{"formula": "tetragonal MgVPCl", "sg": "P4/mmm, #123", "case": "-2.25% biaxial strain in the (001) plane", "xc": "PBEsol", "computed Eg [eV]": 0.00}
{"formula": "cubic PbSrZrSnO6", "sg": "F-43m, #216", "case": "on the lattice of BaSrZrSnO6", "xc": "rVV10", "computed Eg [eV]": 2.98}